DFT results

KAs4O6I (P6/mmm, No. 191); HSE06; calculated min. direct gap: 4.133 eV
MgCd3Hg2Te6 (P3m1), +3.6% uniaxial strain along [1-100], other dimensions held; HSE06; calculated min. direct gap: 0.719 eV
AlB4N5 (R3m, No. 160), pressure: 10 GPa; HSE06; calculated min. direct gap: 5.472 eV
Lu2C3N6 (R-3c, No. 167), uniaxial strain ε = +1.6% along [1-100]; RS-DDH; calculated min. direct gap: 6.412 eV
thortveitite (Sc2Si2O7) (C2/m), -2.4% biaxial strain in the (001) plane; HSE06; calculated min. direct gap: 6.644 eV
zincblende GaN (F-43m, No. 216), pressure: 12 GPa; TASK; calculated min. direct gap: 3.108 eV [experiment: GaN (zincblende, F-43m) at ambient pressure: band gap 3.23 eV (298 K)]
LaLiSTe (R-3m, No. 166); HSE12s; calculated min. direct gap: 3.253 eV
Br (I4/m, No. 87); HISS; calculated min. direct gap: 3.494 eV
Ge2As2Te5 (P-3m1, No. 164); HSE06; calculated min. direct gap: 0.638 eV
TiSi4C5 (I-4, No. 82); HSE06; calculated min. direct gap: 2.740 eV
Sr2CaSnTe2Se2 (P2/m, No. 10), +3.6% shear, axes [001] and [010]; HSE12; calculated min. direct gap: 2.504 eV
NaPt2S3 (R-3m, No. 166), at the lattice parameters of NaPt2Se3; r²SCAN0; calculated min. direct gap: 2.692 eV
Sc2O2S (P-3m1, No. 164), uniaxial strain ε = -1.5% along [0001]; HSE06; calculated min. direct gap: 4.010 eV
Be2MgCdSe4 (I-4, No. 82); HSE06; calculated min. direct gap: 3.330 eV
PbZnSe2 (R3m, No. 160); B1WC; calculated min. direct gap: 1.854 eV
AgHg2GaSe4 (I-42m, No. 121), at the lattice parameters of AgCd2GaSe4; revM11; calculated min. direct gap: 4.613 eV